Computed values

Formula  System  Functional  Remark  Result
gaseous SiMe2(NHSiMe3)  name: dimethyl(trimethylsilylamido)silicon  r²SCAN-D4//ωB97X-D3(BJ)  not checked against measurements  IP_vert 6.61 eV; adiabatic ionization energy 5.52 eV; vertical first electron affinity 0.08 eV; electron affinity E(optimized neutral) − E(optimized anion) 0.84 eV; vertical detachment energy (VDE) of the anion 1.59 eV
gaseous GeMe3(OSiH3)  name: trimethyl(siloxy)germane  r²SCAN-D4//ωB97X-D3(BJ)  not checked against measurements  IP_vert 9.35 eV; adiabatic ionization energy 8.93 eV
gaseous SnCl(OMe)  name: chloro(methoxo)tin  CCSD(T)//ωB97X-D3(BJ)  not checked against measurements  IP_vert 10.12 eV; adiabatic ionization energy 9.49 eV; vertical first electron affinity 0.79 eV; electron affinity E(optimized neutral) − E(optimized anion) 1.07 eV; vertical detachment energy (VDE) of the anion 1.38 eV
gaseous RhO(OH)  name: hydroxooxorhodium  ωB97M-V//ωB97X-D3(BJ)  not checked against measurements  IP_vert 9.54 eV; adiabatic ionization energy 9.41 eV; vertical first electron affinity 1.94 eV; electron affinity E(optimized neutral) − E(optimized anion) 2.34 eV; vertical detachment energy (VDE) of the anion 2.64 eV
gaseous Se(OEt)  name: ethoxoselenium  B2GP-PLYP-D3(BJ)//ωB97X-D3(BJ)  not checked against measurements  IP_vert 8.67 eV; adiabatic ionization energy 8.47 eV; vertical first electron affinity 1.51 eV; electron affinity E(optimized neutral) − E(optimized anion) 1.78 eV; vertical detachment energy (VDE) of the anion 1.90 eV
gaseous FeBr(CO)2  name: bromodicarbonyliron  CCSD(T)//ωB97X-D3(BJ)  not checked against measurements; a ground state's spin is unsure  IP_vert 8.08 eV; adiabatic ionization energy 7.71 eV; vertical first electron affinity 1.60 eV; electron affinity E(optimized neutral) − E(optimized anion) 2.27 eV
gaseous ZnMe2(SMe2)  name: (dimethyl sulfide)dimethylzinc  r²SCAN-D4//ωB97X-D3(BJ)  not checked against measurements  IP_vert 8.21 eV; adiabatic ionization energy 7.44 eV
gaseous (CF3)2C=CH2  name: hexafluoroisobutene  PBE0-D3(BJ)//ωB97X-D3(BJ)  -  IP_vert 11.75 eV; adiabatic ionization energy 11.21 eV
gaseous SiF3(OH)  name: trifluoro(hydroxy)silane  r²SCAN-D4//ωB97X-D3(BJ)  not checked against measurements  IP_vert 13.21 eV; adiabatic ionization energy 12.57 eV
gaseous AlMe(acac)  name: (acetylacetonato)(methyl)aluminium  ωB97M-V//ωB97X-D3(BJ)  not checked against measurements  IP_vert 5.91 eV; adiabatic ionization energy 4.73 eV; vertical first electron affinity 0.33 eV
gaseous Ir(O2CH)2  name: bis(formato)iridium  PBE0-D3(BJ)//ωB97X-D3(BJ)  not checked against measurements  IP_vert 8.65 eV; adiabatic ionization energy 8.56 eV; vertical first electron affinity 1.32 eV
gaseous FeH2  name: iron dihydride  PBE0-D3(BJ)//ωB97X-D3(BJ)  not checked against measurements  IP_vert 9.83 eV; adiabatic ionisation potential (AIP) for forming the rearranged cation 7.76 eV; vertical first electron affinity 0.96 eV; electron affinity E(optimized neutral) − E(optimized anion) 0.95 eV; vertical detachment energy (VDE) of the anion 0.97 eV
gaseous ReOF  name: fluorooxorhenium  PBE0-D3(BJ)//ωB97X-D3(BJ)  not checked against measurements  IP_vert 9.13 eV; adiabatic ionization energy 9.07 eV; vertical first electron affinity 1.89 eV; electron affinity E(optimized neutral) − E(optimized anion) 2.14 eV; vertical detachment energy (VDE) of the anion 2.24 eV
gaseous IrCl2(NH2)  name: amidodichloroiridium  r²SCAN-D4//ωB97X-D3(BJ)  not checked against measurements  IP_vert 8.28 eV; adiabatic ionization energy 8.23 eV; vertical first electron affinity 1.47 eV; electron affinity E(optimized neutral) − E(optimized anion) 2.19 eV; vertical detachment energy (VDE) of the anion 2.54 eV
gaseous InH3(SMe2)  name: (dimethyl sulfide)trihydridoindium  CCSD(T)//ωB97X-D3(BJ)  not checked against measurements  IP_vert 9.61 eV; EA_ad (anion is a loosely bound fragment complex) 0.34 eV; VDE (fragmented anion, loosely held together) 3.84 eV
gaseous WCl5(SMe2)  name: pentachloro(dimethyl sulfide)tungsten  B2GP-PLYP-D3(BJ)//ωB97X-D3(BJ)  not checked against measurements  IP_vert 7.85 eV; adiabatic ionization energy 7.73 eV; vertical first electron affinity 2.82 eV; electron affinity E(optimized neutral) − E(optimized anion) 3.08 eV; vertical detachment energy (VDE) of the anion 3.28 eV